Simulation summary

Task: estimate the RPBE//rev-vdW-DF2 result for HF adsorbed on Ru(0001) precovered with 5.9 N per nm² (1.02 nm² cell) (remark: the same calculation in rev-vdW-DF2 missed its lab check on clean surfaces).
Answer: adsorption energy (negative if bound) -0.03 eV and change in adsorption energy from the clean surface (positive if weaker) -0.07 eV

Q: What does r²SCAN-D4//ωB97X-D3(BJ) give for the F⁻ + AsCl2⁺ ion-pair channel of gas-phase AsFCl2 under electron impact (remark: not checked against measurements)?
A: The thermochemical threshold energy at 0 K is 9.88 eV.